Computed values

TiSn2S6, sheet, both in-plane lattice constants changed by +1.5%
functional: HSE03
electron affinity (EA): 5.68 eV

Ge2SeTe, sheet, +1.5% biaxial strain in its plane
functional: rev-vdW-DF2
electron affinity (EA): 3.91 eV

FeTaO4 (iron(III) tantalate) (space group F222), uniaxial [100] strain of +1.6%
functional: DFT-PBEsol
maximum local spin moment: 3.702 μB
strain energy per atom: 2.588 meV per atom
uniaxial stress (+ tensile, − compressive): 4.359 GPa
experiment: unstrained FeTaO4 (P42/mnm): ordered moment 2.96 μB (for Fe, 77 K)

ordered Mg0.6Zn0.4O (space group R-3m)
functional: AM05
direction-averaged hole mass m_h (harmonic mean): 1.180 m₀